formula & space group & theory & result & experimental value \\
\hline
MgN2W & P-6m2 & HSE & computed least direct gap 2.55 eV; computed band gap with spin-orbit coupling 1.03 eV & - \\
F6NiZn & R-3 & HSE & computed least direct gap 3.69 eV & - \\
AlCaN3Si & Cc & HSE & computed least direct gap 4.76 eV & AlCaN3Si (Cmc21): optical gap = 5.3 eV (powder, absorption edge, approximate, diffuse reflection) \\
BCa2HN2 & Pnma & r²SCAN & computed least direct gap 3.55 eV & - \\
MoO2 & Pnma & HSE & computed least direct gap 0.94 eV & - \\
Nb4O16Sn3 & C2 & HSE & computed least direct gap 4.55 eV; density 5.84 g/cm³; energy above competing phases 90 meV/atom & - \\
Be10Ge3Te16 & P-43n & HSE & computed least direct gap 1.25 eV; computed band gap with spin-orbit coupling 0.96 eV & - \\
Gd3LuO14Ti4 & C2 & HSE & computed least direct gap 4.64 eV & - \\